First-principles data

Q: What does HSE06 give for the (1 1 0) facet of β-lutetium pyrosilicate (5.3 Å slab)?
A: The electron affinity (EA) is 2.42 eV.

Q: What does PBE give for the (1 1 0) facet of Pb2SeTe (space group No. 26) (9.5 Å slab)?
A: The electron affinity (EA) is 4.01 eV.

Task: estimate the PBE0@PBE result for the (0 0 1) facet of Al4GeO8 (space group No. 12) (22.7 Å slab).
Answer: electron affinity (EA) 3.68 eV

Q: What does r²SCAN+D3(BJ)-ATM give for the (11-20) surface of Ga2BSbAs2 (space group P3m1) (7.8 Å film)?
A: The electron affinity (EA) is 4.17 eV.

Q: What does PBEsol give for the (11-20) facet of MgScAlO4 (space group No. 160) (8.1 Å slab)?
A: The electron affinity (EA) is 2.03 eV.

Q: What does RPBE give for the (0 1 0) facet of BaNCSCl (space group No. 11) (9.1 Å slab)?
A: The electron affinity (EA) is 1.56 eV.

Q: What does HSE06@PBE give for a (010) film of KO3Cl (about 8 Å thick)?
A: The electron affinity (EA) is 0.97 eV.

Task: estimate the PBE result for a V_Se^0 center (3-fold site) in a sheet of bismuth(III) selenide (Bi2Se3) (simulation box of 35 atoms).
Answer: electron affinity (EA) 4.81 eV

Q: What does PBEsol+D3 give for the (110) surface of chalcopyrite ZnSnP2 (space group I-42d) (4.0 Å film)?
A: The electron affinity (EA) is 4.29 eV.
Experiment gives ZnSnP2 (chalcopyrite, I-42d) an electron affinity of 4.25 eV.

Task: estimate the LDA result for an ultrathin sheet of SnPb3O4 (space group No. 107) (1L nanosheet) (remark: doubtful).
Answer: electron affinity (EA) 2.20 eV

Task: estimate the LDA result for the (100) surface of Mg5ZnO6 (space group C2/m) (19.2 Å film).
Answer: electron affinity (EA) 2.30 eV

Task: estimate the PBE+D3(BJ) result for the (100) surface of NaZnP (space group P4/nmm) (8.0 Å film).
Answer: electron affinity (EA) 2.89 eV

Task: estimate the PBEsol result for an ultrathin sheet of Mo4S6TeSe (remark: doubtful).
Answer: electron affinity (EA) 4.44 eV

Q: What does r²SCAN give for the (1 1 0) facet of cubic thallium(I) iodide (14.9 Å slab)?
A: The electron affinity (EA) is 3.58 eV.
Measurements on TlI (Cmcm) find an electron affinity of 3 eV (p-type).

Q: What does LDA give for the (1 1 0) facet of galena (lead(II) sulfide) (4.2 Å slab)?
A: The electron affinity (EA) is 3.41 eV.
Experimentally, PbS (Fm-3m) has an electron affinity of 4.6 eV (300 K).

Task: estimate the LDA result for the (11-20) facet of Ga3Al2P3As2 (space group No. 160) (5.8 Å slab).
Answer: electron affinity (EA) 5.29 eV

Q: What does r²SCAN give for the (1 1 0) facet of ferroelectric sodium nitrite (11.9 Å slab)?
A: The electron affinity (EA) is 3.23 eV.

Task: estimate the PBE+D3(BJ) result for the (11-20) facet of Al2PAs (space group No. 160) (3.9 Å slab).
Answer: electron affinity (EA) 3.76 eV

Task: estimate the r²SCAN result for the (10-10) facet of wurtzite indium(III) antimonide (15.9 Å slab).
Answer: electron affinity (EA) 3.98 eV
Experimentally, InSb (F-43m) has an electron affinity of 4.59 eV (300 K).

Q: What does r²SCAN+D3(BJ) give for the (1 1 0) facet of cubic aluminum nitride (space group No. 216) (10.9 Å slab)?
A: The electron affinity (EA) is 2.73 eV.
When AlN (wurtzite, P63mc) is measured, the electron affinity is 1.9 eV (298 K).

Task: estimate the HSE06 result for an ultrathin sheet of Bi3SbSe3Te3 (remark: doubtful).
Answer: electron affinity (EA) 4.77 eV

Q: What does r²SCAN give for the (100) surface of LaTi2TaO8 (space group I-4m2) (10.6 Å film)?
A: The electron affinity (EA) is 3.85 eV.

Task: estimate the PBE result for the (1 1 0) facet of chalcopyrite magnesium silicon nitride (space group No. 122) (14.7 Å slab).
Answer: electron affinity (EA) 2.55 eV

Task: estimate the LDA result for the (1 1 0) facet of zinc-blende tin carbide (H-terminated 8.9 Å slab).
Answer: electron affinity (EA) 2.92 eV